DFT results

Q: What does LDA on r2SCAN+rVV10 geometries give for a ferroelectric o-phase (Pca21) Hf0.5Zr0.5O2 (001) layer between two grounded Ti-terminated TiN (111) contacts (8 cation planes thick, ordered alloy, rock-salt TiN strained to fit the film, abrupt single-domain model, polarization counted from cubic fluorite, with 1/2 O added and 1/2 H added for each outermost cation at its top interface, polarized toward the top interface) (remark: not checked against measurements; the reference film became distorted at an interface)?
A: The change in conduction band offset at the top electrode relative to the stoichiometric interface is 0.60 eV.